Cu3Au-type Mg3In, r2SCAN structure / r²SCAN with spin–orbit coupling / ρ₀λ figure of merit in the constant-mean-free-path approximation: 9.82 ×10⁻¹⁶ Ω m²
Pd2Be (I4/mmm) / PBEsol (remark: not checked against measurements) / ρ₀λ product along a (constant mean free path approximation): 8.10 ×10⁻¹⁶ Ω m² / product of bulk resistivity and electron mean free path for current along c, with constant mean free path: 10.0 ×10⁻¹⁶ Ω m² / direction-averaged ρ₀λ product (constant mean free path approximation): 8.65 ×10⁻¹⁶ Ω m²